Crystal	Case	Method	Remark	Result
CHNH₂/Mo(110)	-	optB88-vdW//rev-vdW-DF2	the same calculation in rev-vdW-DF2 missed its lab check	formation energy relative to CH₄(g), NH₃(g) and H₂(g) 0.32 eV
amorphous SiO₂ with 4.1 OH/nm²	reaction O-H* + Hf(NMe2)4 → O-Hf(NMe2)3* + HNMe2 (Hf(NMe2)4 = tetrakis(dimethylamido)hafnium) at a full inhibitor layer of HCOOH (bound by HCOOH + OH* → CHO2* + H2O; 4.1 per nm²), less one molecule per cell,, 1.45 nm² cell	ωB97M-V//r²SCAN+rVV10	not checked against measurements; from a constrained structure, not a true saddle; one patch of a glass that a learned potential made; the slab has a lower form	E_TS relative to the separated reactants -1.02 eV; activation energy from the adsorbed state 0.16 eV
amorphous Al₂O₃ with 7.2 OH/nm²	reaction O-H* + MoOCl4 → O-MoOCl3* + HCl, 1.11 nm² cell, gas at 10 Pa	transition-state theory on HSE06-D3(BJ)//r²SCAN+rVV10	r2SCAN+rVV10 missed its lab check on sticking probabilities; includes a surface proton's move; one patch of a glass that a learned potential made; other bonds change too; the slab has a lower form	k_B T² d ln k/dT for the reaction from the adsorbed state at 250 °C 0.23 eV; log10 of the forward rate constant from the adsorbed state (s⁻¹) at 250 °C 10.9
the gas-phase dissociative electron attachment e⁻ + NHiPr → iPr + NH⁻	parent molecule: isopropylaminyl radical	PBE0-D3(BJ)//ωB97X-D3(BJ)	not checked against measurements	thermodynamic threshold energy at 0 K 3.03 eV